crystal; symmetry; case; functional; remark; surface formation energy [J m⁻²]
tetragonal ThCuAsO; #129; (1 0 0) face, film thickness 5.9 Å; hybrid DFT (HSE06); doubtful: it includes the strain energy of another functional's geometry; 1.50
tetragonal MnNi3; #139; (1 0 0) face, film thickness 5.2 Å; DFT (PBEsol); not the ground state; 2.55
tetragonal K2MgH4; #139; (0 0 1) face, film thickness 6.7 Å; LAK; doubtful: it includes the strain energy of another functional's geometry; 0.18
tetragonal Ir4CoAl5; #123; (1 1 0) face, film thickness 4.2 Å; DFT (r2SCAN); -; 2.31
orthorhombic LaSn; #63; (0 0 1) face, film thickness 6.6 Å; hybrid DFT (HSE06); doubtful: it includes the strain energy of another functional's geometry; 0.89
Sr3AgIn; Cmcm; (001) surface, 5.6 Å film; GAM; doubtful: it includes the strain energy of another functional's geometry; 0.46
GdScGe; I4/mmm; (100) surface, 4.2 Å film; DFT (PBEsol); -; 1.24
hexagonal Zr3RhNi2Ga3; #189; (10-10) face, film thickness 6.0 Å; hybrid DFT (HSE06); doubtful: it includes the strain energy of another functional's geometry; 2.34
rhombohedral CdPbO3; #148; (10-11) face, film thickness 9.3 Å; mBEEF; doubtful: it includes the strain energy of another functional's geometry; 1.02
orthorhombic Pd3Se2; #63; (1 0 0) face, film thickness 5.4 Å; MACE-MPA-0 (machine-learned potential); -; 0.48
hexagonal LaNiGa; #194; (11-20) face, film thickness 4.3 Å; PET-OMat-S (machine-learned potential); -; 1.00
β-lithium aluminum hydride; -; (0 0 1) face, film thickness 5.2 Å; PET-OMAD-S (machine-learned potential); -; 0.24
monoclinic TiTa2W2Mo4; #12; (1 0 0) face, film thickness 19.2 Å; PET-OMAD-S (machine-learned potential); -; 3.26
monoclinic MgAgInSe3; #8; (0 1 0) face, film thickness 4.2 Å; hybrid DFT (HSE06); -; 0.28
Y2PdGe; P21/m; (001) surface, 14.5 Å film; PET-MAD-S 1.6 (machine-learned potential); -; 1.43
rhombohedral polonium; -; (10-10) face, film thickness 9.6 Å; DFT (PBEsol); -; 0.42